Calculated properties

## a-Si18.2B9.5Al8.7O63.6
r2SCAN+rVV10 results
remark: a learned potential made the glass
longitudinal acoustic velocity: 5.75 km/s
transverse sound speed cT: 3.40 km/s

## a-B22Si10.2Al5.7O62
r2SCAN+rVV10 results
remark: a learned potential made the glass
longitudinal acoustic velocity: 4.67 km/s
transverse sound speed cT: 2.77 km/s

## a-Nb26.8Si2O71.1
r2SCAN+rVV10 results
remark: a learned potential made the glass
longitudinal acoustic velocity: 4.28 km/s
transverse sound speed cT: 2.46 km/s

## amorphous Si70Ca24B6 oxynitride with 16% N
r2SCAN+rVV10 results
remark: a learned potential made the glass
longitudinal acoustic velocity: 6.05 km/s
transverse sound speed cT: 3.42 km/s

## a-Si25.3Al9.7B2.2O51.5N11.3
r2SCAN+rVV10 results
remark: a learned potential made the glass
longitudinal acoustic velocity: 7.03 km/s
transverse sound speed cT: 4.12 km/s